DFT results

hafnium zirconate (P-4m2), Si<sub>i</sub> by r2SCAN, against HSE06's band edges -> donor ionization energy ΔE<sub>D</sub> from the conduction band edge 1.13 eV, depth of the deepest CTL from the closest band edge 1.35 eV
α-Ga<sub>4</sub>GeO<sub>8</sub>, Ni<sub>Ge</sub> by r2SCAN, against HSE06's band edges -> donor ionization energy ΔE<sub>D</sub> from the conduction band edge 3.45 eV, acceptor ionisation energy (E<sub>A</sub> − E<sub>V</sub>) 2.18 eV, depth of the deepest CTL from the closest band edge 2.07 eV
In<sub>4</sub>GeSe<sub>4</sub> (Pa-3), Ni<sub>i</sub> by r2SCAN, against HSE06's band edges -> donor ionization energy ΔE<sub>D</sub> from the conduction band edge 0.53 eV, depth of the deepest CTL from the closest band edge 0.53 eV
AgHg2AlS4 (I-42m), V on Al's site by r2SCAN, against HSE06's band edges -> donor ionization energy ΔE<sub>D</sub> from the conduction band edge 0.56 eV, depth of the deepest CTL from the closest band edge 0.78 eV
Ba2Cu2S3 (C2/m), interstitial Co by r2SCAN+rVV10, against HSE06's band edges -> donor ionization energy ΔE<sub>D</sub> from the conduction band edge 0.58 eV, acceptor ionisation energy (E<sub>A</sub> − E<sub>V</sub>) 0.93 eV, depth of the deepest CTL from the closest band edge 0.58 eV
Ag2CuPSe4 (I-4), interstitial Ni by r2SCAN, against HSE06's band edges -> donor ionization energy ΔE<sub>D</sub> from the conduction band edge 0.82 eV, depth of the deepest CTL from the closest band edge 0.45 eV
CuHg<sub>2</sub>AlS<sub>4</sub> (I-4), Ni<sub>i</sub> by r2SCAN, against HSE06's band edges -> donor ionization energy ΔE<sub>D</sub> from the conduction band edge 0.44 eV, depth of the deepest CTL from the closest band edge 0.44 eV
Zn<sub>8</sub>Se<sub>7</sub>S (F-43m), Ge<sub>S</sub> by r2SCAN, against HSE06's band edges -> donor ionization energy ΔE<sub>D</sub> from the conduction band edge 1.73 eV